When N on O's site next to N on O's site in rutile GeO2 (P42/mnm) (charge 0, spin 1, about C2h symmetry, nucleus: Ge with 5 O at 1.86 to 1.92 Å and 1 N at 1.91 Å, 1.91 Å from the atom with the most spin, mean of 4 alike) is calculated with DD-PBE0 on HSE06 geometries (remark: the isotropic part lacks core polarization), the ⁷³Ge isotropic HF parameter a is 9.63 MHz and the ⁷³Ge axial hyperfine parameter b (defined by A∥ = a + 2b) is 0.24 MHz.